NaLiSiAs2 (C2/m, no. 12) was studied in HSE, where its calculated Eg^dir equals 0.77 eV and its calculated Eg (with SOC) equals 0.60 eV.

Er211 (Pnma, no. 62) was studied in HSE (remark: 4f levels left out), where its calculated Eg^dir equals 3.76 eV.

Within HSE, Mg2CoH5 (P4/nmm) is found to have a calculated Eg^dir of 2.58 eV and a calculated Eg (with SOC) of 1.32 eV. In experiments on it, the band gap is 2.0 eV (empty Mg p-states to valence band edge, X-ray absorption and emission).

Within r2SCAN+U, TlCoGaF6 (C2, no. 5) is found to have a calculated Eg^dir of 3.96 eV and a calculated Eg (with SOC) of 3.96 eV.

BaAgAsS3 (C2/m, no. 12) was studied in HSE, where its calculated Eg^dir equals 2.07 eV and its calculated Eg (with SOC) equals 1.99 eV.

elpasolite Cs2KGdCl6 was studied in HSE, where its calculated Eg^dir equals 6.47 eV.

CsK2TlCl4 (P2/m) was studied in HSE, where its calculated Eg^dir equals 5.14 eV, its calculated Eg (with SOC) equals 4.80 eV and its calculated minimum direct band gap with spin-orbit coupling equals 4.89 eV.

Within HSE, K3NpPu3Se8 (R-3m, no. 166) is found to have a calculated Eg^dir of 1.93 eV.

Within HSE, CdCoPuO6 (P-31c, no. 163) is found to have a calculated Eg^dir of 2.42 eV.

Within HSE, YAcO2Se (P4mm, no. 99) is found to have a calculated Eg^dir of 4.16 eV, a calculated Eg (with SOC) of 3.82 eV and a calculated minimum direct band gap with spin-orbit coupling of 3.93 eV.

Within HSE, CaBr2·4H2O (P-1, no. 2) is found to have a calculated Eg^dir of 5.79 eV and a calculated Eg (with SOC) of 5.72 eV.

Li2ScO2F (Pmmn, no. 59) was studied in r²SCAN, where its calculated Eg^dir equals 4.95 eV.

Within r²SCAN, Ag6SeSF2 (P1) is found to have a calculated Eg^dir of 1.26 eV.

Within HSE, PaV3O6 (R3, no. 146) is found to have a calculated Eg^dir of 1.58 eV and a calculated Eg (with SOC) of 1.57 eV.

Within HSE, Cs2RbTlO3 (C2/m, no. 12) is found to have a calculated Eg^dir of 3.07 eV, a calculated Eg (with SOC) of 3.02 eV and a calculated minimum direct band gap with spin-orbit coupling of 3.08 eV.

Within HSE, C8H8Cu3I3N6S (P-1, no. 2) is found to have a calculated Eg^dir of 3.34 eV, a calculated Eg (with SOC) of 3.18 eV and a calculated minimum direct band gap with spin-orbit coupling of 3.23 eV.

Within HSE, Rb6Br5 (C2/m) is found to have a calculated Eg^dir of 1.58 eV.

Pu3I7Cl (P3m1) was studied in HSE, where its calculated Eg^dir equals 0.22 eV.

Nd(NO3)(SO4)·3H2O (P21/m, no. 11) was studied in HSE (remark: 4f levels left out), where its calculated Eg^dir equals 5.30 eV.

C20H32O6 (C2, no. 5) was studied in r2SCAN+rVV10, where its calculated Eg^dir equals 4.58 eV.

Within HSE, Na6AtBr5 (C2/m, no. 12) is found to have a calculated Eg^dir of 4.54 eV, a calculated Eg (with SOC) of 3.92 eV and a calculated minimum direct band gap with spin-orbit coupling of 3.92 eV.

Within HSE, CaTc2O8 (P-3m1) is found to have a calculated Eg^dir of 4.61 eV and a calculated Eg (with SOC) of 4.55 eV.

K3Ho2TmSe6 (C2/m, no. 12) was studied in HSE (remark: 4f levels left out), where its calculated Eg^dir equals 3.31 eV.

Mn2PtO6 (P321, no. 150) was studied in HSE, where its calculated Eg^dir equals 1.75 eV and its calculated Eg (with SOC) equals 1.68 eV.

Within HSE, CaBiCuS3 (P21/m) is found to have a calculated Eg^dir of 1.97 eV, a calculated Eg (with SOC) of 1.22 eV and a calculated minimum direct band gap with spin-orbit coupling of 1.22 eV.

CaBi2O3(TeO3) (R3, no. 146) was studied in HSE, where its calculated Eg^dir equals 3.93 eV, its calculated Eg (with SOC) equals 2.73 eV and its calculated minimum direct band gap with spin-orbit coupling equals 3.23 eV.

Within GW (G₀W₀@HSE06), Sr2GaGeN (P21/m, no. 11) is found to have a calculated Eg^dir of 1.55 eV, a QP weight at the VBM of 0.77, a spectral weight of the quasiparticle peak at the CBM of 0.77, a calculated Eg (with SOC) of 0.84 eV and a calculated minimum direct band gap with spin-orbit coupling of 1.55 eV.

Within HSE, SrPaMoO6 (P-31c, no. 163) is found to have a calculated Eg^dir of 1.53 eV.

Within HSE, C16H18ClN3O (P-1, no. 2) is found to have a calculated Eg^dir of 3.25 eV and a calculated Eg (with SOC) of 3.25 eV.

Within HSE, Cs3AgCu2Cl8 (C2/m, no. 12) is found to have a calculated Eg^dir of 1.03 eV.

Within HSE, Al2SeO6 (Pnnm, no. 58) is found to have a calculated Eg^dir of 4.82 eV and a calculated Eg (with SOC) of 4.82 eV.

YSbTe (Pnma, no. 62) was studied in HSE, where its calculated Eg^dir equals 1.02 eV, its calculated Eg (with SOC) equals 0.41 eV and its calculated minimum direct band gap with spin-orbit coupling equals 0.96 eV.